DFT results

- interstitial C at the asymmetric 48.9° grain boundary (1 -4 0)/(-10 -2 7) (Σ51) in bcc Mo, site ranked 2 of 123 from the most stable by a learned potential, 0.81 solute atoms per nm²: r2SCAN meta-GGA (remark: not checked against measurements) solute energy relative to that at its most favourable site in bulk Mo (negative values indicate a segregation tendency) -2.22 eV